DFT results

K2Na3LiI6 (C2/m) by r2SCAN+rVV10 => NN Na–I separation 3.15 Å, NN Li–I separation 3.18 Å, NN K–I separation 3.37 Å
triclinic Cs₁₂NbIn₆As₉ (P1̄) by r2SCAN+rVV10 => NN Nb–As separation 2.38 Å, NN In–As separation 2.67 Å, NN Cs–As separation 3.47 Å, NN Cs–In separation 3.61 Å
tetragonal SrAuZn₂In (I4mm) by r2SCAN => NN Au–Zn separation 2.61 Å, NN Zn–In separation 2.71 Å, NN Sr–Zn separation 3.47 Å
orthorhombic SrMgAuZn₂ (Imm2) by r2SCAN => NN Au–Zn separation 2.63 Å, nearest-neighbour Zn–Zn distance 2.67 Å, NN Mg–Au separation 2.70 Å, NN Sr–Au separation 3.29 Å
orthorhombic Ce₄C₂Br₅ (Immm) by r2SCAN+rVV10 => nearest-neighbour C–C distance 1.42 Å, NN Ce–C separation 2.29 Å, NN Ce–Br separation 3.03 Å
tetragonal DyPt₃B (P4mm) by r2SCAN => NN Pt–B separation 2.05 Å, NN Dy–Pt separation 2.86 Å
triclinic C₇H₁₂INO (P1̄) by r2SCAN+rVV10 => NN H–N separation 1.03 Å, NN C–H separation 1.09 Å, NN C–O separation 1.24 Å, NN C–I separation 2.21 Å
orthorhombic Ca₄Bi₆O₁₃ (Amm2) by r2SCAN => NN Bi–O separation 2.05 Å, NN Ca–O separation 2.37 Å
Sr3Ce2PuAs6 (C2/m) by r2SCAN+rVV10 => NN Pu–As separation 2.91 Å, NN Ce–As separation 2.93 Å, NN Sr–As separation 3.16 Å
tetragonal Sr₂Pd₃CuSb₄ (P4̄m2) by r2SCAN => NN Pd–Sb separation 2.66 Å, NN Cu–Sb separation 2.69 Å, NN Sr–Pd separation 3.48 Å
monoclinic K₃PrY₂Te₆ (C2/m) by r2SCAN+rVV10 => NN Y–Te separation 3.10 Å, NN Pr–Te separation 3.19 Å, NN K–Te separation 3.44 Å
rhombohedral Cs₆OBr₄ (R3̄c) by r2SCAN+rVV10 => NN Cs–O separation 2.86 Å, NN Cs–Br separation 3.55 Å
monoclinic TlNp₂F₈ (C2/m) by r2SCAN+U => NN Np–F separation 2.32 Å, NN Tl–F separation 2.90 Å
terlinguaite (Hg₂OCl) by r2SCAN+rVV10 => NN Hg–O separation 2.01 Å, NN Hg–Cl separation 2.50 Å
tetragonal LaPuO₂I₂ (P4mm) by r2SCAN+rVV10 => NN Pu–O separation 2.35 Å, NN La–O separation 2.38 Å, NN Pu–I separation 3.42 Å, NN La–I separation 3.45 Å
trigonal AgCdMnCl₆ (P3̄1c) by r2SCAN+U => NN Mn–Cl separation 2.46 Å, NN Cd–Cl separation 2.63 Å, NN Ag–Cl separation 2.68 Å
EuAl2Te4 (P4/nbm) by r2SCAN+rVV10 => NN Al–Te separation 2.63 Å, NN Eu–Te separation 3.45 Å
orthorhombic Fe₂RhPt (Cmmm) by r2SCAN => NN Fe–Pt separation 2.63 Å, NN Fe–Rh separation 2.63 Å
orthorhombic SrCu₆Al₆ (Immm) by r2SCAN => nearest-neighbour Cu–Cu distance 2.51 Å, NN Cu–Al separation 2.53 Å, nearest-neighbour Al–Al distance 2.60 Å, NN Sr–Al separation 3.03 Å
monoclinic C₁₀H₆Br₆HgN₂ (C2/m) by r2SCAN+rVV10 => NN Hg–Br separation 2.76 Å
Mg2Ir2Si3 (C2/m) by r2SCAN => NN Ir–Si separation 2.42 Å, NN Mg–Ir separation 2.65 Å
orthorhombic Sc₃AgAl (Cmcm) by r2SCAN => NN Sc–Al separation 2.93 Å, NN Sc–Ag separation 2.94 Å
trigonal DyHoCBr₂ (P3m1) by r2SCAN+rVV10 => NN Ho–C separation 2.52 Å, NN Dy–C separation 2.53 Å, NN Ho–Br separation 2.87 Å, NN Dy–Br separation 2.89 Å
dhcp Sm (P63/mmc) by r2SCAN => nearest-neighbour Sm–Sm distance 3.61 Å